Simulation summary

## amorphous InGaZnO4 with a low mass density of 5.24 g cm⁻³, O atom (bonded to 3 In; 3.61 Å from the defect) at interstitial H (charge -1; as a hydroxyl; nearest metals Zn at 2.4 Å, In at 2.7 Å, Zn at 2.8 Å, In at 2.9 Å and In at 2.9 Å)
HSE06 on r²SCAN geometries results
remark: such values missed their lab check; a learned potential made the glass; it may ionize in a larger cell; metals trap two of the electrons, and in HSE06 such forms are almost never as stable as charge +1
¹⁷O NMR quadrupolar coupling parameter C_Q: 6.63 MHz